[r2SCAN] CeZrTaN3 in P21/m: occupation n_5d per Ce atom = 1.8, barycentre of the filled part of the Ce 5d band referenced to the Fermi energy = -3.99 eV, occupation n_4f per Ce atom = 1.1, barycentre of the filled part of the Ce 4f band referenced to the Fermi energy = -1.42 eV, occupation n_4d per Zr atom = 2.4, barycentre of the filled part of the Zr 4d band referenced to the Fermi energy = -3.70 eV
[r2SCAN] Am1 O16 V4 Y3 in C222: volume magnetization μ_0M = 0.22 T
[r2SCAN+U] NiScO(BO3) in Pmc21: calculated energy band gap = 3.44 eV
[r2SCAN+U+rVV10] Br6 Sr1 Ti1 Tl1 in Cc: EFG tensor eigenvalue V_zz for Ti = 8.13 ×10²¹ V/m², η_Q(Ti) = 0.12, magnitude of C_Q(Ti) = 48.6 MHz, max. NQR freq. (Ti) = 10.4 MHz
[r2SCAN] Fe2Ni5Rh5 in C2/m: volume per atom = 12.4 Å3/atom
[r2SCAN] Fe1 Pd7 in I4/mmm: rigidity modulus = 65.9 GPa, Young's modulus = 177 GPa, transverse contraction ratio = 0.34, theoretical density = 11.3 g cm⁻³, bulk modulus = 185 GPa, universal anisotropy index A^U = 0.79
[r2SCAN] ZnInGa in C2/m: magnitude of C_Q(In) = 170 MHz, max. NQR freq. (In) = 26.2 MHz, EFG tensor eigenvalue V_zz for Ga = -0.94 ×10²¹ V/m², η_Q(Ga) = 0.77, magnitude of C_Q(Ga) = 3.89 MHz, max. NQR freq. (Ga) = 2.13 MHz
[r2SCAN] Mg3Bi in Pm-3m: density of states at the Fermi level = 0.37 per eV per atom
[r2SCAN] Sr3Au4Si4 in Immm: reflectance at 450 nm = 40 %, reflectance at 550 nm = 54 %, reflectance at 633 nm = 52 %, reflectance at 650 nm = 52 %
[r2SCAN] Ti2MnCu in P4/mmm: EFG tensor eigenvalue V_zz for Ti = 2.02 ×10²¹ V/m², η_Q(Ti) = 0.04, magnitude of C_Q(Ti) = 12.1 MHz, max. NQR freq. (Ti) = 2.59 MHz, EFG tensor eigenvalue V_zz for Mn = -1.17 ×10²¹ V/m², η_Q(Mn) = 0.00
[r2SCAN] Zr3NiGe3 in C2/m: absorptive part ε_2 of the interband dielectric function averaged from 800 to 2500 nm = 35
[r2SCAN] Mn6 Ni1 Pt1 in P4/mmm: ⟨V_Bader⟩(Mn) = 12.3 Å^3, ⟨V_Bader⟩(Ni) = 14.9 Å^3, ⟨V_Bader⟩(Pt) = 21.3 Å^3
[r2SCAN+rVV10] C7H15F6N2O2P in P2_1: energy above the convex hull = 186 meV per atom, cohesive energy = 4.27 eV per atom, theoretical density = 1.85 g cm⁻³
[r2SCAN] Mo3 Ta1 in P4/nmm: ΔH_f = -0.14 eV per atom
[r2SCAN+U+rVV10] Cl2 F2 V1 in P2/c: n-type DOS effective mass = 6.2 m_e, N_c at room temperature = 3.9e+20 cm^-3, energy offset of the next same-spin conduction band = 0.00 eV, energy separation to the opposite-spin conduction band minimum = 0.90 eV, hole mass = 3.8 m_e, m_h* (DOS) = 3.9 m_e
[r2SCAN] Ag1 Au4 Ba2 Si3 in P-4m2: L* (CIELAB colour) = 80, a* coordinate in CIELAB color space = -6, CIELAB b* = 5, metric chroma C*_ab = 8
[r2SCAN+rVV10] C6H8N10 in P21/c: occupation n_2p per C atom = 1.9, barycentre of the filled part of the C 2p band referenced to the valence band edge E_v = -5.91 eV, occupation n_1s per H atom = 0.5, barycentre of the filled part of the H 1s band referenced to the valence band edge E_v = -7.26 eV, occupation n_2p per N atom = 3.9, barycentre of the filled part of the N 2p band referenced to the valence band edge E_v = -4.05 eV
[r2SCAN] Mo1 O8 Sc2 Zr1 in Cmmm: average electron effective mass = 1.70 m_e
[r2SCAN shifted to the HSE06 gap] Ba1 O6 Pa1 Ta1 in P-31c: refractive index in the long-wavelength limit = 1.90, optical permittivity ε_opt = 3.60, n(589 nm) = 1.93, Δn(λ → ∞) = 0.132, Δn(589 nm) = 0.143, Abbe number (ν_d) = 39
[r2SCAN] LiGdP4O12 in C2/c: Gd magnetic moment = 6.88 μB
[r2SCAN] Pt3 Sn1 Y1 in I4mm: elastic tensor component C11 = 164 GPa, elastic tensor component C12 = 105 GPa, elastic tensor component C13 = 90.1 GPa, elastic tensor component C33 = 180 GPa, elastic tensor component C44 = 41.0 GPa, elastic tensor component C66 = 74.9 GPa
[r2SCAN] Ba1 Pt5 Sn3 in Cmcm: ε_1 at 633 nm = -2.7, imaginary part of the dielectric constant at a wavelength of 633 nm = 17
[r2SCAN] Ca1 In5 Mn1 in P4/mmm: Drude plasma frequency = 5.38 eV, square root of the mean-square Fermi velocity = 8.46 ×10⁵ m/s, figure of merit ρ_0λ = 15.6 ×10⁻¹⁶ Ω m², ħω_p,min = 4.94 eV, plasma frequency along the direction where it is highest = 6.18 eV, resistivity scaling figure of merit ρλ for the best axis = 11.6 ×10⁻¹⁶ Ω m²
[r2SCAN] TlCd2InF8 in P2/m: energy above the convex hull = 85 meV per atom, cohesive energy = 3.58 eV per atom, theoretical density = 5.98 g cm⁻³, formation energy per atom including spin-orbit coupling = -2.421 eV per atom
[r2SCAN] Ga1 Ni12 Zr3 in P4/mmm: occupation n_4d per Zr atom = 3.3, barycentre of the filled part of the Zr 4d band referenced to the Fermi energy = -3.20 eV, occupation n_3d per Ni atom = 8.9, barycentre of the filled part of the Ni 3d band referenced to the Fermi energy = -2.01 eV, occupation n_4s per Ga atom = 1.3, barycentre of the filled part of the Ga 4s band referenced to the Fermi energy = -7.47 eV
[r2SCAN] MgNi4As2 in P42/mnm: reflectance at 450 nm = 45 %, reflectance at 550 nm = 48 %, reflectance at 633 nm = 54 %, reflectance at 650 nm = 55 %
[r2SCAN] YMn2P2 in I4/mmm: largest magnetic moment from the spin density integrated over an atomic sphere = 2.89 μB
[r2SCAN] alpha-iron disilicide: unscreened free-electron (Drude) plasma energy = 2.76 eV, minimum unscreened plasma energy over polarizations = 2.59 eV, solar absorptance at zero transmittance = 57 %, visible light transmittance of a 10 nm film = 26 %, absorptive part ε_2 of the interband dielectric function averaged from 800 to 2500 nm = 14
[r2SCAN] Cu1 In1 Y1 Zn1 in F-43m: ε_1 at 633 nm = 0.69, imaginary part of the dielectric constant at a wavelength of 633 nm = 34
[r2SCAN] Nb2Pd9Cu in P4/mmm: ⟨q_Bader⟩(Nb) = 1.53 e, ⟨q_Bader⟩(Pd) = -0.37 e, ⟨q_Bader⟩(Cu) = 0.23 e
[r2SCAN] Ag2 Se4 Tb1 Y1 in Cmm2: n-type DOS effective mass = 0.40 m_e, N_c at room temperature = 6.3e+18 cm^-3, energy separation between the two lowest conduction bands = 0.25 eV, hole mass = 0.60 m_e, m_h* (DOS) = 0.58 m_e, effective valence band density of states (300 K) = 1.1e+19 cm^-3
[r2SCAN] Fe1 Ni2 Pd1 Pt1 in P2_1/m: Fermi-level DOS including spin-orbit effects = 0.88 per eV per atom